Calculated properties

## La2CuPd5Al (Cm)
PBEsol results
E_form: -0.71 eV per atom

## SrLa4Te5 (I4/mmm, #139)
HSE06 results
remark: doubtful: it includes the strain energy of another functional's geometry
E_form: -1.83 eV per atom

## BeHg3S4 (P-43m, #215)
SevenNet-0 (machine-learned potential) results
E_form: -0.30 eV per atom

## NbMoWPt2Si6 (Cm, #8)
OFR2 results
remark: doubtful: it includes the strain energy of another functional's geometry
E_form: -0.28 eV per atom

## Ni2AuSn2Sb2 (R-3m, #166)
r²SCAN results
E_form: -0.14 eV per atom

## SrCa3SiGe (Pm, #6)
LAK results
remark: doubtful: it includes the strain energy of another functional's geometry
E_form: -0.52 eV per atom

## Gd2CoAl4Ge2 (I4/mmm, #139)
vdW-DF2 results
remark: doubtful: it includes the strain energy of another functional's geometry
E_form: -0.56 eV per atom

## TaSn3S6Se2 (Pm, #6)
r2SCAN+D3(BJ) results
E_form: -0.68 eV per atom

## La4TeSe2S5 (P1, #1)
GAM results
E_form: -1.41 eV per atom

## Mn3Ge (Pm-3n, #223)
PET-OMat-S (machine-learned potential) results
E_form: -0.09 eV per atom

## BaMg2AuZn (I4mm, #107)
PBEsol results
E_form: -0.37 eV per atom

## BaTeS3 (Pnma, #62)
PBEsol results
E_form: -0.95 eV per atom